DFT (r2SCAN) gives rhombohedral Al1 B2 Ga2 N5 (space group R3m) a strong-absorption edge at α = 10 × 10⁴ cm⁻¹ of 4.979 eV, a reflectance (589 nm) of 14.95 %, a n at 589 nm of 2.261, an imaginary refractive index (589 nm) of 0.000, a n at 193 nm of 2.786 and an imaginary refractive index (193 nm) of 0.563.
DFT (PBEsol) gives tetragonal ordered Hf₀.₂₅Ti₀.₇₅O₂ (space group P422) (using the HfZr₃O₈ cell parameters) a strong-absorption edge at α = 10 × 10⁴ cm⁻¹ of 2.713 eV, a reflectance (589 nm) of 26.43 %, a n at 589 nm of 3.088, an imaginary refractive index (589 nm) of 0.281, a n at 193 nm of 1.780 and an imaginary refractive index (193 nm) of 1.978.
In experiments on WSe2 (P63/mmc), the refractive index is 4.5. rev-vdW-DF2 gives 2H-WSe₂ a strong-absorption edge at α = 10 × 10⁴ cm⁻¹ of 1.822 eV, a reflectance (589 nm) of 44.19 %, a n at 589 nm of 4.771, an imaginary refractive index (589 nm) of 0.945, a n at 193 nm of 1.651 and an imaginary refractive index (193 nm) of 2.379.
DFT (r2SCAN) predicts that rhombohedral Br6 Cs1 I1 (space group R3̄) has a strong-absorption edge at α = 10 × 10⁴ cm⁻¹ of 2.050 eV, a reflectance (589 nm) of 36.87 %, a n at 589 nm of 3.957 and an imaginary refractive index (589 nm) of 0.709.
In the lab, Cr1 Si2 (P6222) shows a refractive index of 5.462 (at 1549.8 nm, polycrystalline film). PBE0-1/3 predicts that orthorhombic Cr1 Si2 (space group Fddd) (applied [010]–[100] shear of +1.12%) has a strong-absorption edge at α = 10 × 10⁴ cm⁻¹ of 2.436 eV, a reflectance (589 nm) of 44.84 %, a n at 589 nm of 5.053, an imaginary refractive index (589 nm) of 0.014, a n at 193 nm of 4.464 and an imaginary refractive index (193 nm) of 2.805.
hybrid DFT (HSE06) predicts that Zn2Cd2SSe3 (space group P-421m) (on the lattice of Mg2Zn2SSe3) has a strong-absorption edge at α = 10 × 10⁴ cm⁻¹ of 3.721 eV, a reflectance (589 nm) of 18.80 %, a n at 589 nm of 2.531, an imaginary refractive index (589 nm) of 0.004, a n at 193 nm of 3.064 and an imaginary refractive index (193 nm) of 1.646.
r²SCAN0 predicts that tetragonal ordered In₀.₅Ga₀.₃₇₅Al₀.₁₂₅As (space group P4̄m2) has a strong-absorption edge at α = 10 × 10⁴ cm⁻¹ of 2.789 eV and an imaginary refractive index (193 nm) of 3.092.
PBE0-1/3 predicts that tetragonal F5 Na1 (space group I4₁/amd) has a strong-absorption edge at α = 10 × 10⁴ cm⁻¹ of 3.712 eV, a reflectance (589 nm) of 19.69 %, a n at 589 nm of 2.596, an imaginary refractive index (589 nm) of 0.000, a n at 193 nm of 0.213 and an imaginary refractive index (193 nm) of 1.512.
r²SCAN+rVV10 predicts that HfSn4S4Se6 (space group P3m1) has a strong-absorption edge at α = 10 × 10⁴ cm⁻¹ of 2.142 eV, a reflectance (589 nm) of 32.30 %, a n at 589 nm of 3.578, an imaginary refractive index (589 nm) of 0.429, a n at 193 nm of 2.185 and an imaginary refractive index (193 nm) of 2.593.
rev-vdW-DF2 gives hexagonal Au1 C1 N1 (space group P6mm) a strong-absorption edge at α = 10 × 10⁴ cm⁻¹ of 1.744 eV, a reflectance (589 nm) of 24.95 %, a n at 589 nm of 2.837, an imaginary refractive index (589 nm) of 0.632, a n at 193 nm of 1.871 and an imaginary refractive index (193 nm) of 1.532.
hybrid DFT (HSE06) gives cubic As4 Ge1 S8 (space group F4̄3m) (1.5 GPa) a strong-absorption edge at α = 10 × 10⁴ cm⁻¹ of 2.336 eV, a reflectance (589 nm) of 34.71 %, a n at 589 nm of 3.866, an imaginary refractive index (589 nm) of 0.076, a n at 193 nm of 1.756 and an imaginary refractive index (193 nm) of 2.014.
hybrid DFT (HSE06) gives orthorhombic Ga2 O5 Ti1 (space group Cmcm) a strong-absorption edge at α = 10 × 10⁴ cm⁻¹ of 5.109 eV, a reflectance (589 nm) of 11.53 %, a n at 589 nm of 2.028, an imaginary refractive index (589 nm) of 0.000, a n at 193 nm of 2.086 and an imaginary refractive index (193 nm) of 0.791.
r²SCAN-L gives tetragonal ordered Si₀.₅Ge₀.₅ (space group P4̄m2) (biaxially strained by +1.5% in the (100) plane, cell otherwise fixed) a strong-absorption edge at α = 10 × 10⁴ cm⁻¹ of 1.921 eV, a reflectance (589 nm) of 46.07 %, a n at 589 nm of 5.038, an imaginary refractive index (589 nm) of 0.955, a n at 193 nm of 0.783 and an imaginary refractive index (193 nm) of 2.591.
Experiment gives Kr (solid, Fm-3m) a refractive index of 1.367 (at 589 nm, 67 K). r²SCAN+D3(BJ) gives cubic Kr (space group Im3̄m) a strong-absorption edge at α = 10 × 10⁴ cm⁻¹ of 8.715 eV, a reflectance (589 nm) of 3.288 %, a n at 589 nm of 1.443, an imaginary refractive index (589 nm) of 0.000, a n at 193 nm of 1.553 and an imaginary refractive index (193 nm) of 0.000.
hybrid DFT (HSE06) predicts that Al3BNP3 (space group Cm) (+2% biaxial strain in the (010) plane) has a strong-absorption edge at α = 10 × 10⁴ cm⁻¹ of 3.107 eV, a reflectance (589 nm) of 26.62 %, a n at 589 nm of 3.130, an imaginary refractive index (589 nm) of 0.076, a n at 193 nm of 2.467 and an imaginary refractive index (193 nm) of 2.693.
TASK predicts that LaYbH2O4 (space group Pm) has a strong-absorption edge at α = 10 × 10⁴ cm⁻¹ of 6.701 eV, a reflectance (589 nm) of 7.954 %, a n at 589 nm of 1.786, an imaginary refractive index (589 nm) of 0.000, a n at 193 nm of 2.224 and an imaginary refractive index (193 nm) of 0.042.
In the lab, LaAlO3 (phase not stated) shows a refractive index of 4.98 (at 299792 nm, at 1 THz). DFT (r2SCAN) gives cubic LaAlO₃ a strong-absorption edge at α = 10 × 10⁴ cm⁻¹ of 5.189 eV, a reflectance (589 nm) of 13.02 %, a n at 589 nm of 2.129, an imaginary refractive index (589 nm) of 0.000, a n at 193 nm of 2.181 and an imaginary refractive index (193 nm) of 0.818.
DFT (PBEsol) predicts that tetragonal C1 Mg1 Zn1 (space group P4₂/mmc) has a strong-absorption edge at α = 10 × 10⁴ cm⁻¹ of 1.720 eV, a reflectance (589 nm) of 37.61 %, a n at 589 nm of 3.969, an imaginary refractive index (589 nm) of 0.870, a n at 193 nm of 1.753 and an imaginary refractive index (193 nm) of 2.710.
DFT (PBEsol) gives Cu2CdSiO2Te2 (space group C2) a strong-absorption edge at α = 10 × 10⁴ cm⁻¹ of 1.807 eV, a reflectance (589 nm) of 38.03 %, a n at 589 nm of 4.001, an imaginary refractive index (589 nm) of 0.903, a n at 193 nm of 1.592 and an imaginary refractive index (193 nm) of 1.854.
OFR2 predicts that AlB2N2P (space group P3m1) has a strong-absorption edge at α = 10 × 10⁴ cm⁻¹ of 3.506 eV, a reflectance (589 nm) of 21.77 %, a n at 589 nm of 2.749, an imaginary refractive index (589 nm) of 0.012, a n at 193 nm of 3.294 and an imaginary refractive index (193 nm) of 1.319.
In experiments on Sb2 Te3 (trigonal, R-3m), the refractive index is 9. r²SCAN+D4 gives monoclinic Sb2 Te3 (space group P2₁/m) a strong-absorption edge at α = 10 × 10⁴ cm⁻¹ of 0.791 eV, a reflectance (589 nm) of 57.09 %, a n at 589 nm of 3.963, an imaginary refractive index (589 nm) of 3.509, a n at 193 nm of 0.999 and an imaginary refractive index (193 nm) of 1.646.
HSEsol predicts that tetragonal Al1 Po2 Tl1 (space group I4/mcm) (biaxial ε∥ = +4.5%, (001) plane) has a strong-absorption edge at α = 10 × 10⁴ cm⁻¹ of 1.806 eV, a reflectance (589 nm) of 36.30 %, a n at 589 nm of 3.920, an imaginary refractive index (589 nm) of 0.640, a n at 193 nm of 1.272 and an imaginary refractive index (193 nm) of 2.237.
When Ag3PO4 (P-43n) is measured, the refractive index is 1.975 (cubic H2_1, at 589 nm). revTPSS predicts that Ag3PO4 (space group P-43n) has a strong-absorption edge at α = 10 × 10⁴ cm⁻¹ of 3.630 eV, a reflectance (589 nm) of 14.43 %, a n at 589 nm of 2.206, an imaginary refractive index (589 nm) of 0.181, a n at 193 nm of 1.710 and an imaginary refractive index (193 nm) of 0.944.
Measurements on unstrained SnS (orthorhombic) find a refractive index of 3.6 (single crystal, infrared, extrapolated to zero wavelength, excluding lattice and free-carrier parts, infrared reflection). hybrid DFT (HSE06) gives TlI-type SnS (+0.8% uniaxial strain parallel to [010]) a strong-absorption edge at α = 10 × 10⁴ cm⁻¹ of 1.756 eV, a reflectance (589 nm) of 46.04 %, a n at 589 nm of 4.936, an imaginary refractive index (589 nm) of 1.164, a n at 193 nm of 1.425 and an imaginary refractive index (193 nm) of 2.046.